1. low-density non-crystalline InGaZnO₄ (mass density 4.75 g/cm³), O atom (of those within 4 Å) whose 1s level changes most at an O vacancy (charge 0): HSE06 ΔSCF on r2SCAN geometries (remark: not checked against measurements; a learned potential made the glass; some sites aren't minima in HSE06; some sites include a lasting rearrangement of the glass) O 1s XPS binding-energy shift from the element's mean in the defect-free film (32-site average) -0.20 eV, lowest O 1s core-level shift among 32 sites, relative to the mean O 1s binding energy of the defect-free film -1.06 eV, O 1s core-level binding energy shift relative to the O average in the defect-free film (maximum over 32 sites) 0.67 eV, O 1s XPS BE shift variability between sites (1 SD, n = 32) 0.47 eV
2. ZrSSe over HfSe₂ (S, Zr and Se planes from the bottom up) under AbC AcB-to-AbC BaC sliding, stacking listed bottom to top, anions in uppercase, layers strained to a common in-plane lattice constant: LDA (remark: not checked against measurements) lattice constant 3.666 Å
3. regular Si-O bond near the interface of SiO₂ on the polar faces of 4H-SiC, 1.7 Å into the amorphous SiO2 from interface 1, the Si face, (0001), of 4H-SiC against SiO2, total charge 0, reaction: among the atoms of Si-O + HF, a step that breaks F-H and forms Si-F and O-H: r2SCAN (remark: one path at one site in one model; a more direct path may be much lower; only H's modes are counted, with one too many at the saddle; not checked against measurements) ZPE correction to the forward barrier (H) -0.057 eV, zero-point correction to the forward migration or reaction barrier for ²H -0.040 eV, ΔZPE‡_rev (H) -0.078 eV, ΔZPE‡_rev (D) -0.055 eV, zero-point vibrational energy (ZPVE) correction to the energy of reaction, with H 0.021 eV, difference in zero-point energy between products and reactants, with deuterium 0.015 eV
4. Si on Ga's site with added H near the interface of Al2SiO5 on GaN(0001), 3.5 Å into the GaN from its (0001) gallium-face interface with Al₂SiO₅ (interface 1): HISS (remark: one site in one model; shallow levels aren't counted; the passivant doesn't stay bonded at the defect) energetically favoured charge state with E_F at the top of the GaN valence band 2 e, charge state with the lowest formation energy for E_F at the CBM of GaN 0.00 e
5. nitrogen on the oxygen site near the interface of a-Al₂O₃ on a-InGaZnO₄, at a depth of 2.7 Å in amorphous InGaZnO₄ from interface 2: TASK (remark: one site in one model; a metastable level in HSE06; the defect moves or rebonds away from this site; a nearby site is lower; a lower state of another sort isn't counted; includes a wider rearrangement of the stack; an unsure charge correction; the same calculation in HSE06 missed its lab check) (+4/+3) charge transition level above the a-InGaZnO₄ VBM 1.13 eV
6. amorphous-phase In₂O₃, O atom (neighbours In at 2.03 Å (which has 4 O), In at 2.13 Å (6 O), In at 2.15 Å (5 O)), defect-free, melt-quenched sample 7, broadened by 1 eV, energy scale aligned to the experimental peak of ZnO: r2SCAN with half a core hole (remark: such values missed their lab check; a learned potential made the glass) O K-edge onset energy (σ = 0.25 Mb) 530.69 eV, O K-edge XAS centroid (528–548 eV) 538.32 eV, E_peak (O K-edge XAS, peak 1 of 2) 533.1 eV, energy position of oxygen K-edge XANES peak 2 of 2 539.1 eV
7. 4H-SiC, complex formed by silicon-site vanadium and carbon-site fluorine, 4H polytype, charge 0, spin 1, on the hexagonal site of Si and the quasi-cubic site of C, about Cs symmetry, nucleus: Si with 4 C at 1.87 to 1.90 Å, 3.16 Å from the atom with the most spin, mean of 2 alike: r2SCAN on HSE06 geometries Voronoi spin population of the atom 0.007 electrons
8. bare C54-phase TiSi₂(001), C atom (in CH3Cl2Si; bonded to 3 H and Si) of reacted SiMeCl3 (split into CH3Cl2Si (on Si and Ti) and Cl (on Ti)), adsorption density 0.64 nm⁻²: RPBE ΔSCF on r2SCAN+rVV10 geometries (remark: its lab check passed, but had no case like this; the thin slab distorts; the surface is metastable, as it has a lower form; other products may be lower; a charge-transfer final state, so the main line may lie higher) C 1s core-level binding energy (CLBE, Fermi-level reference, aligned to one measured peak) 284.77 eV
9. Cu in Fm-3m, randomly placed Ag atoms on Cu sites, 5.8 per 100 lattice sites, atoms at rest, averaged over directions: PBEsol + Kubo-Greenwood residual electrical resistivity 0.50 uOhm cm, residual resistivity per unit defect concentration 0.087 μΩ cm per % of sites
10. In-Ga-O in the amorphous phase (In:Ga at. ratio 2:1), O atom (bonded to 1 In and 2 Ga; 2.41 Å from the defect) at an O vacancy holding one H (charge -1; as H on metal; the missing O was bonded to 1 In and 2 Ga; nearest metals In at 1.5 Å, Ga at 2.1 Å, Ga at 2.1 Å, In at 3.2 Å and Ga at 3.4 Å): HSE06 on r2SCAN geometries (remark: such values missed their lab check; a learned potential made the glass; the structure isn't a minimum in HSE06; it may ionize in a larger cell; metals trap two of the electrons, and in HSE06 such forms are almost never as stable as charge +1) ¹⁷O quadrupole coupling constant (C_Q) 5.90 MHz
11. 1L MoS₂ + 2.9 F nm⁻², recoil ejection of S2MoF3 from the surface, S₂MoF₃ launched as a whole with 4.113 eV along the outward normal, its S having 2 bonds to surface Mo and lying 3.93 Å below the outermost atom, 1.40 nm² surface cell, T = 0 K, single trajectory: r2SCAN molecular dynamics maximum displacement magnitude among slab atoms when the S₂MoF₃ has just cleared the surface 1.47 Å
12. gaseous CHFBr, name: bromofluoromethyl radical: binary-encounter-Bethe (BEB) theory on G0W0 levels//ωB97X-D3(BJ) (remark: not checked against measurements) energy of the electron-impact ionisation cross-section maximum 78 eV